Computed values

Calculations on Sn substituting for V in A15 V3Pd (Pm-3n) (1 in 24) with HSE06 yield a density of states within about 0.4 eV of the Fermi level of 0.757 states/eV per atom.
With GGA-PBEsol, we obtain for Zn4Ge4TeSe3 (P3m1, No. 156) a density of states within about 0.4 eV of the Fermi level of 0.348 states/eV per atom and a highest zone-centre vibration of the computed cell of 177.1 cm⁻¹.
With r²SCAN, we obtain for Cd3La4Ge (P4/mmm, No. 123) a density of states within about 0.4 eV of the Fermi level of 0.903 states/eV per atom.
Calculations on a neutral Cu vacancy in Ba4Cu3O6Se (Im-3m) (28-atom cell) with LDA+U (remark: doubtful: the average over energy may be far from the value at the Fermi level itself, and can even change the other way) yield a density of states within about 0.4 eV of the Fermi level of 0.449 states/eV per atom.
Calculations on a Zn_Fe center in Heusler FeCo2Ga (1 in 8) with GGA-PBEsol yield a density of states within about 0.4 eV of the Fermi level of 0.516 states/eV per atom, a spin polarisation near the Fermi level of -2.71 %, a net spin moment of the cell of 34.36 μB and a largest spin moment on one atom of 2.763 μB.
With HSE06, we obtain for a K_Sr center in SrMg4Ge3 (P4/mmm, No. 123) (1 in 4) a density of states within about 0.4 eV of the Fermi level of 0.143 states/eV per atom.
With r2SCAN+SOC, we obtain for a P_Ge center (site 3 of 6) in SnSi3CGe3 (Pm, No. 6) (1 in 12) a density of states within about 0.4 eV of the Fermi level of 0.099 states/eV per atom.
Calculations on a neutral Vac_Zn center in La2ScZn (P4mm, No. 99) (32-atom cell) with GGA-PBEsol yield a density of states within about 0.4 eV of the Fermi level of 1.261 states/eV per atom.
With LDA, we obtain for Pb substituting for Al in Zn2AlTe4 (P-42m) (1 in 4) a density of states within about 0.4 eV of the Fermi level of 0.545 states/eV per atom.
With vdW-DF-C09, we obtain for AgCu8Sn3 (C2, No. 5) (remark: doubtful) a density of states within about 0.4 eV of the Fermi level of 0.260 states/eV per atom.
With HSE06, we obtain for an In_Al center in A15 V3Al (1 in 8) a density of states within about 0.4 eV of the Fermi level of 0.946 states/eV per atom.
With GFN1-xTB (tight binding), we obtain for a Pb_Ti center (3-fold site) in epsilon-titanium(II) oxide (1 in 18) a density of states within about 0.4 eV of the Fermi level of 1.562 states/eV per atom.